DFT results

## triclinic C18H15BrF3NO (P1, No. 1)
r²SCAN+rVV10 results
mean Bader charge (C): 0.18 e
mean Bader charge (H): 0.10 e
mean Bader charge (O): -1.26 e
mean Bader charge (N): -1.35 e
mean Bader charge (Br): -0.10 e
mean Bader charge (F): -0.68 e

## cubic AgCuSc2 (Fm-3m, No. 225)
DFT (r2SCAN) results
mean Bader charge (Sc): 1.52 e
mean Bader charge (Cu): -1.40 e
mean Bader charge (Ag): -1.65 e

## hexagonal In3Ta3O12B2 (P-62m, No. 189)
DFT (r2SCAN) results
mean Bader charge (In): 0.88 e
mean Bader charge (Ta): 3.08 e
mean Bader charge (B): 2.42 e
mean Bader charge (O): -1.39 e

## FeNaGe2O6 pyroxene
r²SCAN+U results
mean Bader charge (Na): 0.89 e
mean Bader charge (Fe): 1.99 e
mean Bader charge (Ge): 2.50 e
mean Bader charge (O): -1.31 e